First-principles data

clean molybdenum (110) surface, MoO2Br2 adsorbed on a full inhibitor layer of bis(dimethylamino)dimethylsilane (bound by SiMe2(NMe2)2 → SiC6H17N2* + ½ H2; 2.0 per nm²), less one molecule per cell,, surface cell area 1.54 nm²
functional: r²SCAN+rVV10
shortest O–Mo distance between the molecule and the surface (O in the molecule, Mo in the surface): 2.07 angstrom
shortest Mo(molecule)–Mo(surface) distance: 2.34 angstrom
height of the precursor's Mo relative to the undisturbed layer's topmost non-H atom: -2.8 angstrom
total Bader charge of the adsorbed molecule: -2.44 e